First-principles data

* SnCdO2 (Cm, No. 8): PBE0@PBE calculated bandgap 1.87 eV
* TiMnPb2Si2 (C2/m, No. 12): PBEsol formation energy per atom 0.19 eV/atom
* TiMoAl4 (Amm2), -1% biaxial strain in the (010) plane: EAM (force field) (remark: doubtful: it relaxed to a cell whose proportions differ from the given one's by over 8%) V/N 17.1 Å3/atom
* MgZnO2 (Cmmm): PBE a 7.868 Å, b-axis length 7.890 Å, c-axis length 3.299 Å, ρ 3.946 g cm⁻³, mean distance to the closest neighbouring atom 1.969 Å, shortest O–X distance (X in the first shell) 1.958 Å